Simulation summary

At the r2SCAN+rVV10 level, the band of the skeletal bend at CH bonded to two C and Ir (mixed with the skeletal bend at Ir bonded to four C and O; the 3rd highest in wavenumber of 4 such; one mode per cell) at the reacting site after the step O-H* + Ir(MeCp)(chd) → O-Ir(chd)* + MeCpH (chd = 1,3-cyclohexadiene) on low-cristobalite SiO₂(101) (single-silanol coverage: 4.9 nm⁻²) (1.6 nm² cell) (remark: not checked against measurements; the product may have lower forms) shows an IR intensity per cell from the dynamic dipole normal to the surface of 0.1 km/mol.

According to HSE06 on r2SCAN geometries, an O atom (bonded to 1 In, 1 Ga and 2 Zn; to 1 In and 3 Zn without the defect; 2.39 Å from the defect) at an O vacancy (charge 0; the missing O was bonded to 2 In and 1 Ga; nearest metals Ga at 1.5 Å, In at 1.7 Å, In at 2.2 Å, Ga at 3.3 Å and Ga at 3.5 Å) in amorphous mixed oxide of indium, gallium and zinc in the atomic proportions 1:1:2 (remark: such values missed their lab check; a learned potential made the glass) has a ¹⁷O quadrupole coupling C_Q (eQV_zz/h) of -4.03 MHz.

According to HISS, P on C's site next to a vacancy of C in 4H-SiC (space group P63mc) (on the hexagonal site of C and the quasi-cubic site of C, net spin 1 μB at charge +2 and 0 μB at charge +1, in a metastable form at charge +2) (remark: such values missed their lab check) has an Eem for electron capture at q = +2 (vertical, if radiative) of 1.73 eV, a vertical absorption energy for exciting an electron from the defect at charge +1 to the conduction band of 3.10 eV, a photon energy of vertical emission on hole capture at charge +1, if radiative of 0.58 eV and a vertical valence-band-to-defect transition energy, initial charge +2 of 1.95 eV.

According to r2SCAN+rVV10//rev-vdW-DF2, the elementary step Ni(CO)₄* + * → Ni(CO)₃* + CO* on Al-terminated NiAl(100) (remark: this method puts whole depositions too far uphill) has a reaction energy E_rxn, non-interacting separate adsorbates of -1.05 eV.

At the r2SCAN on HSE06 geometries level, the gallium-vacancy pair (Ga(Al)–v(Al)) in theta-aluminium oxide (charge -2, spin 1/2, on the Al site with 4 O at a mean 1.77 Å and the Al site with 4 O at a mean 1.77 Å, about C1 symmetry) shows a spin population summed over all Al atoms of -0.01 electrons, a spin population summed over all Ga atoms of 0.00 electrons and a spin population summed over all O atoms of 1.01 electrons.

According to LDA, gadolinium-doped ZrO₂, antipolar orthorhombic phase (Pbca), 12.5% of cation sites doped, 3.12% of oxygen sites vacant as compensation (clamped to the polar phase's (111) plane at 0% biaxial strain, in its own lowest orientation, one quasi-random Zr28Gd4O62 cell) (remark: not checked against measurements; 4f levels left out) has a calculated bandgap energy (counting any defect levels) of 3.68 eV.

At the rev-vdW-DF2 on r2SCAN+rVV10 geometries level, one F atom on free-standing graphene with a divacancy rebuilt as three pentagons and three heptagons (remark: barely checked against measurements) shows an energy required to remove the atom from its most stable site to the free-atom state of 3.15 eV, a relative energy at the most stable site, ½ F₂ reference of -1.98 eV and a deepest-site energy with respect to the adsorbed atom on the undefected layer of -1.26 eV.

At the r2SCAN+rVV10 level, one CH4 molecule in amorphous phase of As₂Se₃ (at one cell's lowest site, centred 2.97 Å from the nearest atom of the undisturbed glass, closest contact H to Se 2.78 Å, at rest) (remark: a learned potential made the glass) shows a 13th highest harmonic frequency of the guest (host atoms fixed) of 160 cm-1, a 14th highest harmonic frequency of the guest (host atoms fixed) of 130 cm-1 and a 15th highest harmonic frequency of the guest (host atoms fixed) of 120 cm-1.

At the LAK on r2SCAN geometries level, germanium (space group Fd-3m) substitutionally doped with vanadium to 3.4×10²⁰ atoms/cm³ (0.781 atomic percent) (periodic array of neutral dopants, at the undoped r2SCAN lattice, no spin-orbit coupling, conduction band edge taken at L) (remark: the same calculation in HSE06 missed its lab check) shows a ΔEBM (pristine host, rigid-band model, equal hole density) of 0.406 eV, a hole optical mass from rigid-band filling of the pure host to the same carrier concentration of 0.279 m₀ and a rigid-band unscreened plasma energy of the pristine host at equal hole density of 1.30 eV.

According to r2SCAN, an O atom (bonded to 3 In and 1 Ga; 3.07 Å from the defect) at an O vacancy holding one H (charge +1; as H on metal; the missing O was bonded to 3 In; nearest metals In at 1.9 Å, In at 2.1 Å, In at 2.3 Å, In at 3.1 Å and Ga at 3.3 Å) in amorphous In-Ga-Zn oxide (In:Ga:Zn = 2:1:1) (remark: not checked against measurements; a learned potential made the glass; without the cell's charged background, about 0.2 eV higher per unit of positive charge; with the core hole its sign may differ) has an initial-state O 1s core-level binding energy shift relative to the O average in the defect-free film of 0.23 eV and an initial-state O 1s core-level shift (CLS) from the same atom's binding energy in the pristine structure of 0.03 eV.

According to ωB97M-V//r2SCAN+rVV10, the reaction Zr* + 4 F* + 2 HCOOH(g) → Zr vacancy + ZrF2(HCOO)2(g) + 2 HF(g) at a top Zr atom (originally bonded to 6 F; already out on the surface, 6.4 Å from its lattice site) on F-terminated m-ZrO₂(1̄11) (18.0 F nm⁻²) (in a rebuilt form of the surface, 1.33 nm² cell) (remark: r2SCAN+rVV10 missed its lab check on which materials etch; the surface has many rebuilt forms, and lower ones may exist; the surface is metastable, as it has a lower form) has an overall reaction energy per atom removed of 2.87 eV.

At the r2SCAN level, N_O point defect close to the interface of amorphous Al₂O₃ on amorphous InGaZnO₄ (0.6 Å into the amorphous InGaZnO4 from interface 2, at a site bonded to 1 Al + 1 Ga + 1 In) (remark: one site in one model; shallow levels aren't counted; includes a wider rearrangement of the stack; a more oxidized form may be more stable; its depth differs with its charge) shows a lowest-formation-energy charge state with the Fermi level at the valence band edge of amorphous InGaZnO₄ of 5 e and a defect charge state with the Fermi level at the conduction band edge of amorphous InGaZnO₄ of 0.00 e.

At the r2SCAN+rVV10 level, the etch step *Ga + *OH + HF(g) + HF(g) → *Ga-F + HF(g) + H2O(g) (HF turning OH into H2O, with a second HF as the proton's relay) on GaN(0001), with OH on three in four of the top Ga atoms and H2O on the rest (1.05 nm² cell) (remark: other bonds change too; the polar slab has an unscreened field; the surface is metastable, as it has a lower form) shows a ZPE correction to ΔE_coads of both molecules before reaction of 0.19 eV.

At the r2SCAN+rVV10 level, the reaction N-TiCl3* + NH3 + NH3 → N-TiCl2(NH2)* + NH3·HCl (co-reactant's ligand exchange; following N-H* + TiCl4 → N-TiCl3* + HCl; the grafted Ti is bonded to one N and two NH of the surface) on TiN(111) surface with every next-layer N site occupied by NH (0.93 nm² cell) (remark: the saddle covers only a later part of the step; the saddle covers only part of the step; the saddle may be that of another motion) shows a TS distance between the Ti and N atoms that become bonded of 3.60 Å, a transition-state interatomic distance of the N–H bond broken in the reaction of 1.02 Å, a transition-state interatomic distance of the Ti–Cl bond broken in the reaction of 5.98 Å and a lower bound on the size of the imaginary frequency along the reaction coordinate at the TS of 37 cm-1.

At the detailed balance with unit sticking on RPBE//rev-vdW-DF2 level, CH₂NH adsorbed on the Al-terminated Ni₂Al₃(101̄1) surface (remark: the same calculation in rev-vdW-DF2 missed its lab check on binding energies) shows a log10 k_des(200 °C) in s⁻¹ of -3.1, a log10 k_des(300 °C) in s⁻¹ of 0.5 and a log10 k_des(400 °C) in s⁻¹ of 3.1.

According to r2SCAN, diffusion of the pair of substitutional P and a vacancy on Ni sites in bulk MnP-type NiSi (remark: not checked against measurements; the defect's lowest form includes an antisite, and might come apart) has a diffusion barrier of 2.38 eV.

At the r2SCAN level, an In atom (with a share of the trapped electrons; neighbours O at 2.09, 2.14, 2.14 and 2.28 Å; nearest metal In at 3.08 Å; 1.81 Å from the defect) at an O vacancy with one H 3.8 Å away (charge -1; as H on metal; the missing O was bonded to 3 In; the metals nearest to the vacant site are In at 1.8 Å, In at 1.9 Å, In at 2.2 Å, In at 3.5 Å and In at 3.5 Å) in In₂O₃ (amorphous) (remark: not checked against measurements; a learned potential made the glass; it may ionize in a larger cell; metals trap two of the electrons, and in HSE06 such forms are almost never as stable as charge +1; without the cell's charged background, about 0.2 eV higher per unit of positive charge; with the core hole its sign may differ) shows an initial-state In 1s core-level binding energy shift relative to the In average in the defect-free film of 0.43 eV and an initial-state In 1s core-level shift (CLS) from the same atom's binding energy in the pristine structure of 0.77 eV.

According to HISS, an O vacancy with added H and OH near the interface of SiO2 on Si(001) (model 2) (0.8 Å into the Si from interface 1) (remark: one site in one model; a lower structure may be missing; not checked against measurements) has a binding energy (positive if bound) relative to a free H atom and a free OH radical (charge 0 before and after) of 6.14 eV, a binding energy (positive if bound) relative to a free H atom and a free OH radical (Fermi level at the VBM of Si) of 6.14 eV, a binding energy (positive if bound) relative to a free H atom and a free OH radical (Fermi level at mid-gap of Si) of 6.14 eV and a binding energy (positive if bound) relative to a free H atom and a free OH radical (Fermi level at the CBM of Si) of 6.14 eV.

According to HSE06 on r2SCAN+rVV10 geometries, Zn₀.₆₇Mg₀.₃₃O, layered hexagonal, buckling suppressed by constraint, Ca dopant on 16.7% of cation sites (stress-free, one quasi-random Zn24Mg16Ca8O48 cell) (remark: not checked against measurements) has a total energy relative to the wurtzite structure of 36.5 meV per formula unit.

At the r2SCAN+rVV10 level, the reaction WF6 → WF5* + F* (dissociative adsorption) on clean MgO(100) (1.41 nm² cell) (remark: not checked against measurements) shows an adsorption energy before reaction (negative if bound) of -2.30 eV, an energy change on going from the separated reactants to the product of -3.24 eV and a reaction energy relative to the separated reactants, product at the best site found of -3.71 eV.

At the r2SCAN+rVV10 level, InMe3 adsorbed on amorphous Si3N4 with 4.3 F and 4.3 NH per nm² (coverage 0.86 per nm², intact) (remark: one small patch, and a learned potential made the glass; the surface is metastable, as it has a lower form) shows a net Bader charge of the adsorbate of -0.03 e and a vacuum level shift ΔE_vac due to adsorption of 0.29 eV.

At the HSE06 on r2SCAN geometries level, AlN (P63mc) at a doping level of 1.3×10²¹ cm⁻³ (2.78% substitution of N by Sb) (periodic array of neutral dopants, at the undoped r2SCAN lattice, no spin-orbit coupling) (remark: not checked against measurements) shows a calculated mean energy of the lowest Sb p level in the gap (above the valence band edge) of 1.68 eV, a calculated bottom of the lowest Sb p level in the gap (above the valence band edge) of 1.58 eV, a calculated top of the lowest Sb p level in the gap (above the valence band edge) of 1.78 eV, a filling of the lowest Sb p level in the gap of 100 % and a share on Sb of the lowest Sb p level in the gap of 52 %.

According to HSE06, the O interstitial at the SiO₂/Si₀.₇₅Ge₀.₂₅(110) interface (Si₀.₇₅Ge₀.₂₅ strained to Si) (1.8 Å into the Si0.75Ge0.25 from interface 1, bonded to 2 Si at charge 0, bonded to 2 Si at charge -2) (remark: one site in one model; one charge is only metastable; this method missed its lab check; includes rebonding) has an ε_vert(-1→0) − E_VBM(Si₀.₇₅Ge₀.₂₅) of 0.42 eV, a reorganisation energy released in charge state 0 after vertical charge transition from -1 of 2.12 eV and a ΔQ between the relaxed geometries of charge states 0 and -1 of 10.6 amu^½ Å.

According to rev-vdW-DF2, MoCl₄ on B-precovered Mo(321) (16.2 B/nm²) (1.11 nm² cell) (remark: a pose with a barely broken bond is lower; an adsorbed state may be short-lived; it may split as it lands; the search may have missed a lower arrangement of the layer) has a net Bader charge of the adsorbate of -0.74 e, a ΔΦ (after minus before adsorption) of 0.37 eV and a wavenumber of the stiffest harmonic adsorbate mode of 382 cm-1.

According to ωB97M-V//ωB97X-D3(BJ), gaseous YCp2(SiH3) (name: bis(cyclopentadienyl)(silyl)yttrium) has a Si 3p component of the MO emptied upon vertical ionization of 62 %, an Y 4d component of the MO emptied upon vertical ionization of 10 %, a H 1s component of the MO emptied upon vertical ionization of 10 %, a Si 3s component of the MO emptied upon vertical ionization of 6 %, an Y 5s component of the MO emptied upon vertical ionization of 6 % and a root-mean-square orbital radius r_rms of the electron removed by vertical ionization of 1.7 Å.

According to B3LYP-D4/C-PCM, the third transition state in the aqueous cleavage of the Si-O bond of SiF3-OSn(OH)3 (a cluster model of a silicate of Sn) by H3PO4 (3 further explicit waters, etchant at 1 mol/L, associative path; at this point: Si-O forms) has a length of the Si–O bond to the leaving group of 1.781 Å, an unsigned wavenumber of the imaginary mode of 48 cm-1, an internuclear distance of the nascent Si–O bond of 3.134 Å and an angle of the bond being formed to the leaving-group bond of 71 degrees.

At the r2SCAN+rVV10 level, the removal of one surface atom as AlF3(g) on OH/H₂O-terminated AlN(0001) (3:1, one ligand on every top Al) after HF adsorption at 4.0 nm⁻² (1.00 nm² cell) (remark: not checked against measurements; a rebuilt layer, which a real surface needn't reach; an upper bound; the polar slab has an unscreened field; the starting surface has a lower form) shows an energy required for removal at the least strongly held site found, any ligands being taken from the surface of 6.42 eV.

At the r2SCAN ΔSCF on r2SCAN+rVV10 geometries level, a Cl atom (bonded to Ge of the surface; one of 2 alike) of reacted GeCl4 (split into Cl2Ge (on Ge) and 2 × Cl (on Ge)) on bare Ge(100), with buckled dimers (p(2×2)) (coverage 0.78 per nm²) (remark: its lab check passed, but had no case like this; other products may be lower) shows a binding energy Eb of the chlorine 2p3/2 level with respect to the vacuum level of the surface without adsorbates (calibrated to one measured line) of 202.88 eV.

At the optB88-vdW//rev-vdW-DF2 level, the reaction SiI2N(C(CH3)(NCH(CH3)2))(CH(CH3)2)* → iPr-amd* + SiI2* on Co/Si-terminated CoSi2(110) (iPr-amd: N,N'-diisopropylacetamidinate) (remark: the same calculation in rev-vdW-DF2 missed its lab check; further bonds break past the saddle) shows a reaction barrier measured from the adsorbed reactant of 0.72 eV.

At the DD-PBE0 on HSE06 geometries level, interstitial Co in zinc-blende SiGe (space group F-43m) (an ordered alloy, charge 0, spin 3/2, about Td symmetry, nucleus: Co with 4 Si at 2.44 to 2.45 Å and 6 Ge at 2.80 to 2.81 Å, part of the defect and with the most spin) (remark: not checked against measurements) shows a ⁵⁹Co nuclear quadrupole coupling constant of 0.00 MHz.

At the rev-vdW-DF2 level, MoH adsorbed on Mo/Si-terminated tetragonal MoSi2(110) (remark: this method missed its lab check) shows a formation energy with respect to solid Mo and gas-phase H₂ of 1.35 eV.

At the RPBE//rev-vdW-DF2 level, CHCHCCHCHCHCO(ads) → CHCHCHCCHCH(ads) + CO(ads) on Rh(100) (remark: not checked against measurements) shows a reaction energy E_rxn, non-interacting separate adsorbates of -0.61 eV.